Computed values

r²SCAN run on Pt₃Si [Pnma], (001)-oriented surface, film thickness 5.5 Å finished: WF = 5.24 eV
PBEsol run on BaAg2InSn [Imm2], (100) surface, 9.4 Å film finished: WF = 3.20 eV
r²SCAN run on Ru4CoAl5 [P4/mmm], (101) surface, 11.6 Å film finished: WF = 3.92 eV
MS1 run on CaPtSi [P2₁/c], (010)-oriented surface, film thickness 5.7 Å finished: WF = 3.48 eV
HSE06 run on LaPtGa₂ [Cmcm], (100)-oriented surface, film thickness 8.7 Å finished: WF = 3.58 eV
PBEsol run on CaLaPd₄Ga₂ [P6̄m2], (112̄0)-oriented surface, film thickness 4.4 Å finished: WF = 3.49 eV
PBEsol run on CsCl-type LaAg, (110)-oriented surface, film thickness 13.3 Å finished: WF = 2.89 eV
HSE06 run on Ag8Cu [R-3], (0001) surface, 13.8 Å film finished: WF = 4.28 eV
LDA run on GaAl₂C [P6₃/mmc], (101̄0)-oriented surface, film thickness 5.3 Å finished: WF = 4.17 eV
r²SCAN run on La4Cu2O [I4/mmm], (100) surface, 7.4 Å film finished: WF = 2.63 eV
optB88-vdW run on Sc₄TiN₅ [I4/mmm], (110)-oriented surface, film thickness 4.4 Å finished: WF = 2.44 eV
PBEsol run on MgRuNiGa [F4̄3m], (110)-oriented surface, film thickness 10.5 Å finished: WF = 4.35 eV
r²SCAN run on MgScCu₂Ga₂ [P3̄m1], (112̄0)-oriented surface, film thickness 10.6 Å finished: WF = 4.21 eV
r2SCAN+D3(BJ)-ATM+SOC run on LaPdCd [P6̄2m], (101̄0)-oriented surface, film thickness 6.6 Å finished: WF = 2.86 eV
HISS run on YNiZn₃ [P2₁/m], (010)-oriented surface, film thickness 8.0 Å finished: WF = 3.71 eV
r²SCAN run on Ti2TaAl9 [C2/m], (100) surface, 13.7 Å film finished: WF = 4.33 eV
HSE06 run on TiCo₂Al [Imm2], (100)-oriented surface, film thickness 9.2 Å (remark: doubtful: a missing or small moment may come from starting with too little spin, or none) finished: WF = 4.44 eV
PBEsol run on CrTi₂ZrN₄ [R3m], (112̄0)-oriented surface, film thickness 4.6 Å finished: WF = 3.41 eV
MS0 run on PrFe₂Si₂ [I4/mmm], (101)-oriented surface, film thickness 3.6 Å finished: WF = 4.66 eV
optB88-vdW run on PtAg₃ [Pm3̄m], (311)-oriented surface, film thickness 6.0 Å finished: WF = 4.64 eV
vdW-DF2 run on Ti2CrZn [P4/mmm], (110) surface, 8.7 Å film finished: WF = 3.94 eV
LDA run on In₅Se [Cm], (010)-oriented surface, film thickness 3.8 Å (remark: doubtful: the cells may differ in a second way, such as a distortion that only some of them made, so their differences needn't come from the stated change) finished: WF = 4.29 eV
r2SCAN+SOC run on PuRu2Si2 [I4/mmm], (100) surface, 4.1 Å film finished: WF = 4.41 eV
HSEsol run on Mg2Sc3Pd4, (0001) film, about 9 Å thick (on the ordered crystal's own axes), with Zr for the outermost Sc finished: WF = 2.76 eV